Calculated properties

Within DFT (PBEsol), randomly distributed substitutional Si on Ta sites in TaSi2 (tantalum disilicide) in P6_222, hexagonal (c = 3.2/100 per lattice site, or 10% relative to Ta sites only) (remark: many defects may have changed form on relaxing) is found to have a shortest distance from Ta to the nearest Ta of 3.17 Å, a shortest distance from Ta to the nearest Si of 2.55 Å and a shortest distance from Si to the nearest Si of 2.39 Å.